Calculated properties

PBE0-D3(BJ)//ωB97X-D3(BJ) gives e + TaHF$_{2}$ → F + TaHF+ + 2e (dissociative ionization, gas phase) (remark: not checked against measurements; a ground state's spin is unsure) a thermochemical threshold E$_{th}$(0 K) of 14.39 eV.
PBE0-D3(BJ)//ωB97X-D3(BJ) gives Cl⁻ formation from gaseous SnCl(OH)$_{2}$ by electron-induced ion-pair dissociation, leaving Sn(OH)$_{2}$⁺ (remark: not checked against measurements) a thermochemical threshold E$_{th}$(0 K) of 7.73 eV.